DFT results

Formula & Case & Method & Result \\
\hline
CH$_3$/Al$_3$Ti(110) (Al-terminated, Al precoverage 17.1 nm⁻²) & periodic surface cell of 1.4 square nanometres & rev-vdW-DF2 & shortest C-Al distance (adsorbate C, surface Al) 2.00 Å; length of the C–H bond in the adsorbed state 1.10 Å \\
CNH2 adsorbed on Al/Cu-terminated θ-CuAl2(101) & - & rev-vdW-DF2 & shortest C-Al distance (adsorbate C, surface Al) 1.99 Å; shortest N-Al distance (adsorbate N, surface Al) 2.03 Å; length of the C–N bond in the adsorbed state 1.49 Å; longest N–H bond in the adsorbed species 1.04 Å \\